DFT results

Formula, Symmetry, Theory, Result
AuGe(PO4)2, C2/m, r²SCAN shifted to the HSE06 gap, calculated E_onset − E_g 0.15 eV; photon energy at which the direct absorption coefficient reaches 10 μm⁻¹ 2.27 eV; absorption coefficient at 589 nm from direct transitions 0.00 per μm; photovoltaic efficiency limit of a 0.5 μm film from direct optical transitions 13.9 %
HfTe2, R-3m, r²SCAN+rVV10, dip position in the reflection spectrum 440 nm; reflectivity at the bottom of the spectral dip 20 %
BaAu2Si, Pm, r2SCAN, number of electrons in occupied 5p states per Ba atom 6.0; centre of gravity of the occupied Ba 5p states with respect to the Fermi energy -14.14 eV; number of electrons in occupied 5d states per Au atom 9.7; centre of gravity of the occupied Au 5d states with respect to the Fermi energy -5.01 eV; number of electrons in occupied 3p states per Si atom 3.6; centre of gravity of the occupied Si 3p states with respect to the Fermi energy -2.87 eV
Ba5In3Ga2Sn, P-6m2, r2SCAN, electric field gradient (EFG) V_zz at indium nuclei -6.95 ×10²¹ V/m²; electric field gradient asymmetry η at the indium nucleus 0.66; absolute value of eQV_zz/h at the indium nucleus 130 MHz; frequency of the uppermost In NQR line 20.9 MHz; electric field gradient (EFG) V_zz at gallium nuclei -1.89 ×10²¹ V/m²; electric field gradient asymmetry η at the gallium nucleus 0.00
InB5O8(OH)2, C2, r2SCAN, effective mass of holes in a direction inclined at 25° to [101] 7.5 m_e; effective mass of holes in a direction inclined at 12° to [10−1] 8.1 m_e; effective mass of holes in the b direction 8.7 m_e
LaPdSb, F-43m, r²SCAN+rVV10, nearest-neighbour La–Pd distance 2.94 Å; nearest-neighbour Pd–Sb distance 2.94 Å
La2Ga3Ge, Fmmm, r2SCAN, D(E_F) 0.36 per eV per atom
Hf6TaIn5, Cmmm, r2SCAN, electric field gradient (EFG) V_zz at tantalum nuclei 13.4 ×10²¹ V/m²; electric field gradient asymmetry η at the tantalum nucleus 0.07; absolute value of eQV_zz/h at the tantalum nucleus 1028 MHz; frequency of the uppermost Ta NQR line 220 MHz
Y4SnSb3, Pm-3m, r²SCAN+rVV10, number of electrons in occupied 4d states per Y atom 2.0; number of electrons in occupied 5s states per Sn atom 1.4; centre of gravity of the occupied Sn 5s states with respect to the Fermi energy -6.77 eV; number of electrons in occupied 5p states per Sn atom 3.1; centre of gravity of the occupied Sn 5p states with respect to the Fermi energy -1.16 eV; number of electrons in occupied 5s states per Sb atom 1.5
La7Zr, Fm-3m, r2SCAN, average volume per atom 34.6 A^3/atom
HfNiAs, Pnma, r2SCAN, absolute value of eQV_zz/h at the nickel nucleus 7.40 MHz; frequency of the uppermost Ni NQR line 3.81 MHz; electric field gradient (EFG) V_zz at arsenic nuclei 7.97 ×10²¹ V/m²; electric field gradient asymmetry η at the arsenic nucleus 0.18; absolute value of eQV_zz/h at the arsenic nucleus 59.9 MHz; frequency of the uppermost As NQR line 30.1 MHz
KAgZrF6, P312, HSE06, calculated bandgap energy 5.41 eV
TaIr3In2, P4/mmm, r2SCAN, reflectance at 450 nm 49 %; reflectance at 550 nm 53 %; reflectance at 633 nm 57 %; reflectance at 650 nm 58 %
YPd4Ge12, Im-3, r2SCAN, nearest-neighbour Pd–Ge distance 2.49 Å; nearest-neighbour Y–Ge distance 3.32 Å
VMoRu, P4/nmm, r2SCAN, unscreened Drude plasma energy 4.89 eV; lowest bare plasma energy over all polarisations 4.38 eV; energy of the lowest-lying plasmon 10.93 eV; plasmonic quality factor −ε_1/ε_2 at 633 nm 0.14; opaque-surface solar absorptance α_sol 32 %; visible light transmittance of a 10 nm film 10 %
Gd2Tl, P6_3/mmc, r2SCAN, Gd 5d contribution to N(E_F) in states per eV per Gd atom 0.92; Gd 4f contribution to N(E_F) in states per eV per Gd atom 0.025; Tl 6s contribution to N(E_F) in states per eV per Tl atom 0.016; Tl 6p contribution to N(E_F) in states per eV per Tl atom 0.38
Fe2PdPt, Cmmm, r2SCAN, average volume per atom 13.8 A^3/atom
C18H16BrFO2, P1, r²SCAN+rVV10, average volume per atom 10.1 A^3/atom
Ba3Fe2ZrO9, P-3m1, r²SCAN+U, number of electrons in occupied 2p states per O atom 5.1; centre of gravity of the occupied O 2p states with respect to the Fermi energy -2.02 eV
Tl2VSe2F, P2_1/m, r2SCAN, depth of the opposite-spin VBM below the overall VBM 0.28 eV; absolute difference between majority- and minority-spin CBM energies 0.50 eV
La6RuZn5, Immm, r2SCAN, modulus of rigidity (G) 21.4 GPa; E 56.9 GPa; Poisson ratio (ν) 0.33; ρ 6.80 g/cm3; bulk modulus B 54.7 GPa; universal anisotropic index 0.40
Y4CoGa12, Im-3m, r2SCAN, σ_abs/V for a small spherical nanoparticle in water at λ = 400–700 nm 10 μm²/μm³; σ_abs/V for a small spherical nanoparticle in water at λ = 700–1350 nm 3.8 μm²/μm³
BaCaZr2O6, Imm2, r2SCAN, electron effective mass along a 0.73 m_e; electron effective mass m_e* along the c direction 0.85 m_e; electron effective mass along b 2.2 m_e
Fe2AuAl3, P4/mmm, r2SCAN, nearest-neighbour Fe–Al distance 2.46 Å; nearest-neighbour Au–Al distance 2.76 Å